Simulation summary

Crystal	System	Method	Remark	¹⁷O NMR quadrupolar coupling parameter C_Q [MHz]	Quadrupolar asymmetry parameter η<sub>Q</sub>
amorphous InGaZnO4	O atom (bonded to 1 Ga and 2 Zn at 1.87 to 2.07 Å), defect-free, quenched sample 5	DFT-r2SCAN	such values missed their lab check; a learned potential made the glass	-4.40	0.22